[PBE0@PBE] hafnium diselenide (HfSe2), two-dimensional structure, parallel-stacked bilayer with Se directly above non-interfacial Se: theoretical E_gap = 1.86 eV
[HSE06@PBE] gallium(III) arsenide (GaAs): theoretical E_gap = 1.22 eV; vs experiment: band gap = 1.42 eV (298 K, direct)
[HSE06@PBE] InGaS2, two-dimensional structure: theoretical E_gap = 2.83 eV
[HSE03] SnZnSe2, two-dimensional structure, two monolayers in the same orientation, selenium above zinc: theoretical E_gap = 1.05 eV